Calculated properties

Compound	Case	Method	Remark	Activation barrier relative to the adsorbed reactant [eV]
the reaction Ru(CO)5* → Ru(CO)4* + CO* on Ru(0001) precovered with 7.5 H per nm²	1.59 nm² cell	r2SCAN+rVV10//rev-vdW-DF2	the same calculation in rev-vdW-DF2 missed its lab check on clean surfaces' barriers; a ligand is bound by another atom than usual; it may split as it lands	0.24
reaction Rh(acac)(cod)* → Rh(cyclo[CCH2CH2CHCHCH2CH2CH])(acac)* + H* on Rh(211) precovered with 5.6 Al per nm²	1.78 nm² cell, acac: acetylacetonate, cod: 1,5-cyclooctadiene	optB88-vdW//rev-vdW-DF2	the same calculation in rev-vdW-DF2 missed its lab check on clean surfaces' barriers; it may split as it lands	0.77
surface reaction Co(CH₂CHCH₂)(CO)₃_ads → Co(CH₂CHCH₂)(CO)₂_ads + CO_ads over Co(0001)	-	optB88-vdW//rev-vdW-DF2	the same calculation in rev-vdW-DF2 missed its lab check; a ligand is bound by another atom than usual; it probably has a faster way to split; the saddle is mainly another motion than the bond's breaking	0.13
reaction Al(dmap)Cl* → Al(dmap)* + Cl* on Al/Cu-terminated θ-CuAl2(101)	dmap: 1-dimethylamino-2-propoxide	RPBE//rev-vdW-DF2	-	0.60
the reaction Ti(CH3)Cl2* → Ti(CH3)Cl* + Cl* on Si-terminated C49-TiSi2(021) (axes a < c < b)	-	r2SCAN+rVV10//rev-vdW-DF2	the same calculation in rev-vdW-DF2 missed its lab check; the surface itself rearranges; the saddle has no imaginary mode on a rigid slab; the barrier may be far too high, as the path may not begin at the reactant's lowest pose; the saddle is mainly another motion than the bond's breaking	0.69
SiI₃OCH(CH₂N(CH₃)₂)(CH₃)* → dmap* + SiI₃* over NiSi(010), Ni/Si termination, axes b < a < c	dmap: 1-dimethylamino-2-propoxide	RPBE//rev-vdW-DF2	the surface itself rearranges; the path may rise further; it probably has a faster way to split; may include a sideways shift of the top layer, which this method favours; only an estimate, as no saddle converged	0.88
the reaction Al(CH3)3Br* → Al(CH3)2Br* + CH3* on Al-terminated D023-ZrAl3(110)	-	rev-vdW-DF2	this method missed its lab check; further bonds break past the saddle	0.36
adsorbed Al(CH₃)₂ splitting into adsorbed Al(CH₃) and CH₃ on the η2-CuAl(001) slab (Al/Cu-terminated, axes b < c < a)	-	optB88-vdW//rev-vdW-DF2	the same calculation in rev-vdW-DF2 missed its lab check	0.32